{"compound": "zinc-blende InP", "space_group": "F-43m", "system": "N on P's site next to O on P's site, charge 0, Cs symmetry, local vibrational mode: the 2nd highest of 6", "method": "DFT (r2SCAN)", "change in harmonic vibrational frequency on ¹⁵N labelling of the ¹⁴N atom of the defect [1/cm]": -14.1}
{"compound": "the gas-phase reaction SnCl3(NHEt) → SnCl3(NH2) + C2H4", "method": "ωB97M(2)//PBE0-D3(BJ)", "remark": "not checked against measurements", "one-step activation enthalpy at 298 K [kJ mol⁻¹]": 291.8}
{"compound": "hydroxylated m-ZrO2(-111) with 4.5 × 10¹⁴ bridging OH/cm²", "system": "butylphosphonic acid adsorbed, 1.33 nm² supercell", "method": "transition-state theory on HSE06-D3(BJ)//r2SCAN+rVV10", "remark": "not checked against measurements; includes a rearrangement of the surface", "activation energy for molecular desorption from the Arrhenius equation at 250 °C [eV]": 2.68, "log10 k_des (k_des in s⁻¹) for desorption of the intact molecule at 150 °C": -11.5, "log10 k_des (k_des in s⁻¹) for desorption of the intact molecule at 250 °C": -5.4, "log10 k_des (k_des in s⁻¹) for desorption of the intact molecule at 350 °C": -1.2, "log10 k_des (k_des in s⁻¹) for desorption of the intact molecule at 450 °C": 1.7}
{"compound": "the aqueous cleavage of the Ge-Si bond of Ge(SiH3)(OH)2-SiH3 (a cluster model of SiGe) by HF with acetic acid", "system": "3 further explicit waters, etchant at 1 mol/L, its parts already together, associative path", "method": "ωB97M-V/SMD//B3LYP-D4", "remark": "this method missed its lab check; ωB97M-V's barriers for Ge and SiGe are far above those from measured etch rates", "ΔG‡(25 °C, largest rise from reactants or any earlier minimum) [kJ mol⁻¹]": 140.1, "log10 of the pseudo-first-order Eyring rate constant per bond in s⁻¹ at 25 °C and 1 mol/L preassociated etchant": -11.8}
{"compound": "bare Mo(110) surface", "system": "reaction [C4H9S]* + MoCp2H2 → H* + [C4H9S]MoH(C5H5)2* (MoCp2H2 = bis(cyclopentadienyl)dihydridomolybdenum) at a full inhibitor layer of butanethiol (bound by BuSH → C4H9S* + ½ H2; 5.9 per nm²), less one molecule per cell,, 1.54 nm² surface unit cell, gas-phase pressure of 10 Pa", "method": "transition-state theory on optB88-vdW//r2SCAN+rVV10", "remark": "not checked against measurements; from a constrained structure, not a true saddle; the top may be a constrained point on the way into the layer; with estimated vibrations", "Arrhenius activation energy E_a with the adsorbed state as initial state, T = 250 °C [eV]": 0.98, "log10 k_fwd (k_fwd in s⁻¹, adsorbed reactant) at 250 °C": 2.6, "base-10 logarithm of the reverse rate coefficient in s⁻¹ at 250 °C": 6.4, "log10 of the forward turnover frequency in s⁻¹ at 250 °C, neglecting the reverse reaction": -4.4}
{"compound": "S on Ga's site in free-standing monolayer GaS", "method": "r2SCAN+rVV10 + SOC", "remark": "such values missed their lab check", "E(2−/−) - E_VBM [eV]": 2.91, "E_CBM - E(2−/−) [eV]": -0.11, "ε(-1/-2) vs. vacuum [eV]": -3.58}
{"compound": "the gas-phase dissociation PH2Me → PH2 + CH3", "method": "PBE0-D3(BJ)//ωB97X-D3(BJ)", "remark": "not checked against measurements", "bond strength (BDE, 0 K) [eV]": 2.96}
{"compound": "interstitial B at the Σ7 (321)[-111] symmetric tilt grain boundary in CsCl-type NiAl", "system": "A = 0.92 nm² per solute", "method": "DFT (r2SCAN)", "remark": "not checked against measurements", "Rice-Wang change in work of separation per solute atom, solute at its most stable site on either fracture surface (negative if embrittling) [eV]": 0.42, "areal change in separation energy caused by the solute, for the most favorable site on either fracture surface [J/m²]": 0.07, "ΔE_seg,surf vs interstitial site in bulk NiAl, most stable site on either fracture surface, negative if bound [eV]": -2.38}
{"compound": "Si(110) with a SiO2 interlayer beneath HfO2", "system": "Si dangling bond (backed by three Si, a centre of the Pb family) near the interface, 0.9 Å into the Si from interface 1, the upper (110) face of Si against SiO2, total charge 0, reaction: Si• + H2 → Si-H + H", "method": "hybrid DFT (HSE06)", "remark": "one path at one site in one model; the released atom ends up bonded, not free; this method missed its lab check", "IS energy referenced to the separated reactants, neutral dangling bond and gas-phase H2 [eV]": 0.45, "energy at the top of the minimum-energy path relative to the unreacted neutral dangling bond and isolated H2 [eV]": 1.81, "E_FS relative to neutral DB + H2(g) [eV]": 0.84, "ΔE(∞), reactants and products each at infinite separation [eV]": 1.53}
{"compound": "ligand-exchange pathway from RhF6 + Al(CH3)3 to Rh(CH3)F5 + Al(CH3)2F in the gas phase", "method": "PW6B95-D3(BJ)//ωB97X-D3(BJ)", "remark": "not checked against measurements; one step's saddle wasn't found in DFT", "transition-state enthalpy at 298 K (relative to the separated reactants, quartet path, step 2 of 2) [kJ/mol]": -346.1}
{"compound": "gaseous Rh(OH)", "system": "name: hydroxorhodium", "method": "ωB97M-V//ωB97X-D3(BJ)", "remark": "the singlet is spin-contaminated, so the true gap is probably about twice this", "ΔE_elec(singlet − triplet) [eV]": 0.25}
{"compound": "β-Si3N4", "system": "arsenic substituting for nitrogen, N site type: 3 × Si at mean 1.74 Å, spin polarization 1 μB at q = -3 and 0 μB at q = -4", "method": "r2SCAN + one-dimensional multiphonon theory with HSE06 coupling", "remark": "it has rearranged away from the named sites; one charge is never the lowest (negative U); an unsure charge correction; the repulsion is overstated; such values missed their lab check badly, and real capture can be far faster", "direct multiphonon-emission cross section for conduction-band electron capture at 300 K, q = -3 [cm²]": 2.1e-21}
{"compound": "H2O on Al/Ir-terminated IrAl(110)", "method": "detailed balance with unit sticking on r2SCAN+rVV10//rev-vdW-DF2", "remark": "the same calculation in rev-vdW-DF2 missed its lab check on binding energies", "log10 of the desorption rate constant in s⁻¹ at 200 °C": 8.7, "log10 of the desorption rate constant in s⁻¹ at 300 °C": 9.7, "log10 of the desorption rate constant in s⁻¹ at 400 °C": 10.5}
{"compound": "bare W(110) surface", "system": "reaction [C6H5N]H* + Ta(NtBu)(NMe2)3 → [C6H5N]Ta(NtBu)(NMe2)2* + HNMe2 (Ta(NtBu)(NMe2)3 = (tert-butylimido)tris(dimethylamido)tantalum) at a full inhibitor layer of aniline (bound by aniline → C6H6N* + ½ H2; 2.0 per nm²), 1.48 nm² supercell", "method": "rev-vdW-DF2//r2SCAN+rVV10", "remark": "not checked against measurements", "TS energy relative to separated reactants [eV]": 0.01, "ΔE‡ (from the adsorbed state) [eV]": 0.97, "E(adsorbed products) − E(separated reactants) [eV]": -1.20, "E(separated products) − E(separated reactants) [eV]": -0.82}
{"compound": "a shorted capacitor of tetragonal (P4mm) BaTiO3 (001) between Pt(001) electrodes", "system": "13 cation planes thick, ending in TiO2, fcc Pt strained to fit the film, abrupt single-domain model", "method": "PBEsol with a finer k-mesh on r2SCAN+rVV10 geometries", "remark": "the same calculation in r2SCAN+rVV10 missed its lab check; carriers spilled into the film in r2SCAN+rVV10, so barriers and fields reflect a pinned band edge, not the interface; includes any change in the interface's bonding", "Φ_n(P away from electrode) − Φ_n(P toward electrode) [eV]": 0.41}
{"compound": "pristine Ru(0001)", "system": "C atom (in CO; bonded to O, and to Ru of the surface) of reacted COS (split into CO (on Ru) and S (on Ru)), surface coverage 0.99 nm⁻²", "method": "r2SCAN+rVV10", "remark": "other products may be lower", "C–O bond length [Å]": 1.15, "distance from adsorbate C to the bonded surface Ru atom [Å]": 1.88, "height relative to the topmost heavy atom of the surface before adsorption [Å]": 2.0}